Q: What does r2SCAN meta-GGA give for the (010) surface of Cu2VO3(PO4) (space group Cm) (ending in Cu over 2 O, from the bulk band edges)?
A: The ionization energy is 7.64 eV.

Q: What does r2SCAN+rVV10 give for the (10-1) face of triclinic C22H34Co2N2O20 (space group P-1, No. 2) (top layer H, then CO and O, from the bulk band edges)?
A: The ionization energy is 4.87 eV.

Task: estimate the r2SCAN meta-GGA result for the (010) face of orthorhombic hafnium titanate (space group Cmmm, No. 65) (top layer O, then HfTiO2, from the bulk band edges).
Answer: ionization energy 7.46 eV

Task: estimate the HSE06 hybrid DFT result for the (0001) face of rhombohedral VFe4AlSi2 (space group R-3m, No. 166) (top layer half a plane of Fe, then Si, from the bulk band edges).
Answer: ionization energy 4.39 eV

Q: What does HSE06 hybrid DFT give for the (100) surface of AlN (space group Fm-3m) (ending in AlN over AlN, from the bulk band edges)?
A: The ionization energy is 5.25 eV.
Experimentally, AlN (P63mc) has an ionisation energy of 9.5 eV (air-exposed epitaxial film, unchanged after sputter and anneal, synchrotron ARUPS).

Q: What does HSE06 hybrid DFT give for the (102) face of tetragonal La2Zn2SbAsO2 (space group P4mm, No. 99) (top layer O, then Zn and Sb, from the bulk band edges)?
A: The ionization energy is 3.73 eV.

Task: estimate the HSE06 hybrid DFT result for the (10-1) face of monoclinic Ca2ZrTiN4 (space group P2/m, No. 10) (top layer N, then CaTi, from the bulk band edges).
Answer: ionization energy 3.92 eV

Task: estimate the r2SCAN meta-GGA result for the (02-21) face of rhombohedral potassium hexafluoroiridate(V) (space group R-3, No. 148) (top layer F, then half a plane of K and F, from the bulk band edges).
Answer: ionization energy 6.95 eV

Q: What does r2SCAN meta-GGA give for the (010) face of orthorhombic Sr3CaCu4O8 (space group Pmmm, No. 47) (top layer half a plane of Cu4O4, then Sr3CaO4, from the bulk band edges)?
A: The ionization energy is 5.19 eV.

Q: What does HSE06 hybrid DFT give for the (010) face of orthorhombic MgNb2O4 (space group Pbcm, No. 57) (top layer half a plane of Mg, then 2 O, 2 Nb, 2 O, Mg and 2 O, from the bulk band edges)?
A: The ionization energy is 2.04 eV.

Task: estimate the r2SCAN+rVV10 result for the (10-10) surface of Sr2CaBi2 (space group P-3m1) (ending in half a plane of Ca over SrBi, from the bulk band edges).
Answer: ionization energy 2.74 eV

Q: What does r2SCAN meta-GGA give for the (001) face of triclinic calcium pyrovanadate (space group P-1, No. 2) (top layer O, then O and O, from the bulk band edges)?
A: The ionization energy is 8.57 eV.